Si(110) with H termination away from the reaction site, reaction Ge2H6(g) → GeH3* + GeH3* (dissociative adsorption) at two bonded surface atoms (bare Si and bare Si), A = 1.25 nm² per surface cell by HSE06-D3(BJ)//r2SCAN+rVV10 with a CCSD(T) cluster correction (remark: not checked against measurements; other bonds change too; the product isn't quite the equation's) -> E(product) − E(separated reactants) -1.22 eV
decomposition of surface-bound CH$_3$CHO to surface-bound CH$_3$CO and hydrogen adatom on W(110) by r2SCAN+rVV10//rev-vdW-DF2 (remark: the same calculation in rev-vdW-DF2 missed its lab check) -> activation energy (E$_a$) relative to the adsorbed reactant state 0.24 eV, saddle-point energy with respect to the gaseous reactant -2.34 eV
amorphous InGaZnO4, Zn atom (bonded to 5 O; 3.80 Å from the defect) at an O vacancy (charge 0; the missing O was bonded to 1 In, 1 Ga and 1 Zn; nearest metals In at 1.6 Å, Ga at 1.6 Å, Zn at 2.7 Å, Zn at 3.1 Å and Ga at 3.4 Å) by r²SCAN (remark: not checked against measurements; a learned potential made the glass; with the core hole its sign may differ) -> Zn 1s binding energy shift in the initial-state approximation, relative to the Zn mean in the pristine film 0.17 eV, defect-induced initial-state shift in the Zn 1s binding energy of the same atom 0.28 eV
hydroxylated rutile SnO$_2$(110) with 4.7 terminal OH and 4.7 μ-OH per nm², reaction O-H* + O-InMe2* → (O)2InMe* + CH4 (later ligand exchange; following O-H* + InMe3 → O-InMe2* + CH4; the grafted In is bonded to one O and one OH of the surface), A = 1.29 nm² per surface cell by r2SCAN+rVV10 (remark: sensitive to the slab's thickness) -> In-O bond length of the newly formed bond in the product 2.30 Å